DFT results

compound, space group, case, theory, remark, result
"amorphous Si2N2O with 1.7 NH2, 3.4 OH and 3.4 NH per nm²", -, "reaction C3H9OSi* + H* → C3H10OSi at a full inhibitor layer of (dimethylamino)trimethylsilane (bound by SiMe3(NMe2) + H* → SiC3H9* + C2H7N; 2.5 per nm²), 1.18 nm² cell", r2SCAN+rVV10, "this method missed its lab check on layers' densities and losses; from a constrained structure, not a true saddle; its edge-sharing tetrahedra may be unusually reactive; one patch of a glass that a learned potential made; the slab has a lower form", activation energy (E_act) 3.70 eV
amorphous Al2O3 with 7.2 OH per nm², -, "reaction O-H* + Mo(NtBu)2(NMe2)2 → O-Mo(NtBu)2(NMe2)* + HNMe2 (Mo(NtBu)2(NMe2)2 = bis(tert-butylimido)bis(dimethylamido)molybdenum) at a full inhibitor layer of butylphosphonic acid (bound by BuPO3H2 + OH* → PC4H10O3* + H2O; 5.4 per nm²), less one molecule per cell,, 1.11 nm² cell, gas at 10 Pa", transition-state theory on HSE06-D3(BJ)//r2SCAN+rVV10, "not checked against measurements; crowded by its periodic images; from a constrained structure, not a true saddle; one patch of a glass that a learned potential made; the final products' energy is unknown; the reference layer relaxed to a lower form; the slab has a lower form; with estimated vibrations", "lg(r_net / s⁻¹) per site, competing pathways excluded, T = 150 °C -101.0; lg(r_net / s⁻¹) per site, competing pathways excluded, T = 250 °C -82.8; lg(r_net / s⁻¹) per site, competing pathways excluded, T = 350 °C -70.4"
isolated slab with 6 metal-atom layers built from bulk P21/c Hf0.5Zr0.5O2 in the (001) orientation, -, "alternating Hf/Zr planes, under -3% in-plane biaxial strain, no adsorbates", LDA on r2SCAN+rVV10 geometries, not checked against measurements, "surface formation energy (mean of both faces, relative to the equally strained crystal) 1.78 J m⁻²; energy relative to the unstrained bulk monoclinic (P21/c) phase 509.4 meV per cation; relative energy of the identically strained bulk counterpart (unstrained monoclinic P21/c bulk taken as zero) 46.0 meV per cation; absolute vacuum-level difference between the two surfaces 0.09 eV"
gaseous CuCp(thf), -, name: (cyclopentadienyl)(tetrahydrofuran)copper, ωB97X-D3(BJ), -, center-to-ligand d_min(Cu–C) 2.050 angstrom; center-to-ligand d_max(Cu–C) 2.554 angstrom; d(Cu–O) 1.982 angstrom; Cp–Cu–O bond angle 146 deg
non-crystalline In–Ga–Zn oxide with [In]:[Ga]:[Zn] = 1:3:6, -, "Zn atom (bonded to 4 O; 3.99 Å from the defect) at interstitial H (charge -1; as a hydroxyl; nearest metals Zn at 2.5 Å, Ga at 2.5 Å, In at 2.6 Å, Zn at 2.6 Å and Zn at 2.9 Å)", r²SCAN, "not checked against measurements; a learned potential made the glass; metals trap two of the electrons, and in HSE06 such forms are almost never as stable as charge +1; includes a lasting rearrangement of the glass; without the cell's charged background, about 0.2 eV higher per unit of positive charge; with the core hole its sign may differ", "initial-state Zn 1s core-level binding energy shift relative to the Zn average in the defect-free film -0.24 eV; initial-state contribution to the Zn 1s binding energy shift, referenced to the same atom with no defect present 0.02 eV"
charge-compensated Y/Si co-doped polar orthorhombic ZrO2 (Pca2_1) with Y on 12.5% and Si on 6.25% of cation sites and vacancies on 3.12% of O sites, -, "cell and ions relaxed to zero stress, single Zr26Y4Si2O62 SQS cell", r2SCAN+rVV10, -, average Bader charge per Y atom 2.26 e; average Bader charge per Zr atom 2.68 e; average Bader charge per Si atom 3.29 e; average Bader charge per O atom -1.38 e
substitutional nitrogen impurity (N_O) in amorphous In-Ga-Zn-O of composition In:Ga:Zn = 1:3:2, -, "O site, defect-free cell: d(O–Ga) = 1.85 Å, d(O–In) = 2.06, 2.12 Å, d(O–Zn) = 2.47 Å", HSE, "a learned potential made the glass; not checked against measurements, and a related check on crystals missed; a single hole may be bound too weakly; one site in one model", effective correlation energy U 0.71 eV
BN (boron nitride), "F-43m, cubic", "Cr-on-B substitution (Cr_B), defect conc. 1E20/cm3, q = +1, 2 unpaired e⁻, excl. free-carrier scattering", HSE06 (partly with r2SCAN force constants) + T-matrix and Boltzmann transport, "the same calculation in r2SCAN missed its lab check on dopants that give free carriers; the defect's scattering is probably a little low; leaves out scattering by the defect's spin or reorientation; from a small supercell, whose images affect the defect strongly", average inverse relaxation time for phonon-defect scattering at 3 THz (force-constant change ΔK only) 0.21 ns⁻¹; average inverse relaxation time for phonon-defect scattering at 4 THz (force-constant change ΔK only) 0.70 ns⁻¹; average inverse relaxation time for phonon-defect scattering at 6 THz (force-constant change ΔK only) 4.6 ns⁻¹; average inverse relaxation time for phonon-defect scattering at 8 THz (force-constant change ΔK only) 23 ns⁻¹; average inverse relaxation time for phonon-defect scattering at 12 THz (force-constant change ΔK only) 240 ns⁻¹; average inverse relaxation time for phonon-defect scattering at 16 THz (force-constant change ΔK only) 120 ns⁻¹
Ti substituting for Si at the Σ11 (113)[1-10] symmetric tilt grain boundary in fluorite CoSi2, -, one solute atom per 0.94 nm², GGA-PBEsol, not checked against measurements, "lowest segregation energy, referenced to a substitutional site in bulk CoSi2 (negative values favour segregation) -0.52 eV"
hcp Ru(10-10) with one adsorbed Ru atom per cell, -, "cleavage plane chosen to leave the surface layer 0.78 Å above the adjacent layer, periodic surface cell of 92 Å²", r²SCAN, not checked against measurements, share of surface-reflected electrons that conserve k∥ 0.69; probability of electron reflection into another band 0.55
non-crystalline In–Ga–Zn oxide with [In]:[Ga]:[Zn] = 1:1:2, -, "Zn atom (bonded to 5 O; 2.87 Å from the defect) at interstitial H (charge +1; as a hydroxyl; nearest metals Zn at 2.3 Å, Ga at 2.4 Å, Ga at 2.7 Å, Zn at 2.9 Å and Zn at 3.1 Å)", r²SCAN, "not checked against measurements; a learned potential made the glass; includes a lasting rearrangement of the glass; without the cell's charged background, about 0.2 eV higher per unit of positive charge; with the core hole its sign may differ", "initial-state Zn 1s core-level binding energy shift relative to the Zn average in the defect-free film 0.06 eV; initial-state contribution to the Zn 1s binding energy shift, referenced to the same atom with no defect present 0.25 eV"
Mo substituting for one Co atom at a depth of 0.1 Å in Co/Si-terminated CoSi(100), -, -, rev-vdW-DF2, -, height of Mo relative to the top atomic plane of the clean surface 0.36 angstrom; Mo off-centering distance 0.42 angstrom; distance between Mo and the closest Si atom 2.44 angstrom; distance between Mo and the closest Co atom 2.87 angstrom; Mo Bader charge 0.08 e; largest shift in a host atom's position 0.12 angstrom
third transition state in the aqueous cleavage of the Si-C bond of SiF3-CH2SiH3 (a cluster model of SiC or SiCO) by F⁻, -, "3 further explicit waters, etchant at 1 mol/L, associative path; at this point: Si-C breaks and H transfer", B3LYP-D4/C-PCM, -, Si–C(leaving group) distance 2.185 angstrom; unsigned wavenumber of the imaginary mode 1474 1/cm
gaseous InCl2(NiPr2), -, name: dichloro(diisopropylamido)indium, ωB97M-V without VV10//ωB97X-D3(BJ), -, magnitude of the dipole moment 4.06 D
"aqueous conversion of [Cu(C7H5O2)(H2O)5]⁺ (octahedral, doublet, ligand bound by 1 carboxyl O) to [Cu(C7H5O2)(H2O)3]⁺ (square pyramidal, doublet, ligand bound by 2 carboxyl O)", -, "balanced by liquid water; ligand, in any protonation state: benzoate", ωB97M-V/SMD//B3LYP-D4 with no outer waters, not checked against measurements, ΔG⦵ at 25 °C 4.2 kJ/mol
GaAs (gallium(III) arsenide), "F-43m, cubic", "Ga-site C at a perfect (undissociated) screw dislocation, Burgers vector 1/2⟨110⟩, line along ⟨110⟩, core structure: glide set, reconstructed with a double period, one defect per 16.0 Å of line", r²SCAN, this method missed its lab check in Si, "segregation energy to the dislocation for charge state +1, sign chosen so that positive means attraction 1.10 eV; segregation energy to the dislocation for charge state -1, sign chosen so that positive means attraction 2.10 eV"